Calculated properties

[DFT-LDA] MnCr2O8, sheet: E_vac − E_VBM = 8.55 eV
[DFT-LDA] Cl₄Cu₂KLi (space group I222, no. 23), (0 0 1) facet, t_film = 4.0 Å: E_vac − E_VBM = 5.87 eV
[GGA-PBEsol] AuCl₆CuRb₂ (space group I4/mmm, no. 139), (1 0 0) facet, t_film = 10.5 Å: E_vac − E_VBM = 5.88 eV
[HSE] CdMg₂Se₄Zn (space group Cm, no. 8), (0 1 0) facet, t_film = 10.4 Å: E_vac − E_VBM = 6.58 eV
[SCAN+rVV10] AgCrFO₃ (space group C2/m, no. 12), 2D sheet, 2L: E_vac − E_VBM = 7.99 eV
[r2SCAN+D4] C₂CaF₆O₆S₂ (space group R3̄, no. 148), 2D sheet, 2L: E_vac − E_VBM = 8.42 eV
[GGA-PBEsol] Br₅InNa₄, film with its surfaces parallel to the (100) planes, t_film ≈ 14 Å, surface ∥ parent {310}_cubic, outermost Na → Ag: E_vac − E_VBM = 4.66 eV
[BLYP] HRbS (space group Cmcm, no. 63), (1 0 0) facet, t_film = 12.2 Å: E_vac − E_VBM = 4.10 eV